BaTe (space group Fm-3m), on the lattice of PbTe by mBJ => calculated energy gap 1.56 eV
lanthanum hexaboride (space group No. 221), under an applied pressure of 5 GPa by DFT (PBEsol) => mean density of states in a window of roughly ±0.2 eV centred on EF 0.124 states/eV per atom
MgTiB4 (space group No. 47) by r2SCAN meta-GGA => mean density of states in a window of roughly ±0.4 eV centred on EF 0.244 states/eV per atom
TaTiNbN3 (space group No. 107) by DFT (PBEsol) => bulk modulus B0 330 GPa